Task: estimate the ωB97X-D3(BJ) result for the gas-phase protolysis Cu(iPr-amd) + HN(CH3)2 → Cu(N(CH3)2) + HiPr-amd (HiPr-amd: N,N'-diisopropylacetamidine, iPr-amd: N,N'-diisopropylacetamidinate).
Answer: internuclear separation of the reacting Cu–N bond in the first reactant 2.02 Å, Mayer bond order (MBO) of the reactive Cu–N bond in the first reactant 0.97, Hirshfeld charge q_Cu in reactant 1 0.36 e, length of the reacting H–N bond in the second reactant 1.01 Å and H–N Mayer bond order in the second reactant (reacting bond) 0.98